Calculated properties

WC predicts that LiLa2AuO2Se2 in P-4m2 has a CBM effective mass of 0.23 m_0.
r2SCAN meta-GGA gives Cd3SeTe2 in I-4m2 a mean atomic volume of 33.0 Å^3/atom.
PET-MAD-S 1.6 (machine-learned potential) gives lithium gallium ditelluride (LiGaTe2) in R-3m a mean atomic volume of 24.6 Å^3/atom.
r2SCAN meta-GGA predicts that ordered Hg0.5Cd0.25Zn0.25O in I-42m (remark: doubtful: the cell is unstable against strain in DFT) has an elastic stiffness c11 of 115.8 GPa, an elastic stiffness c12 of 104.9 GPa, an elastic stiffness c13 of 108.4 GPa, an elastic stiffness c33 of 129.9 GPa and an elastic stiffness c44 of -32.89 GPa.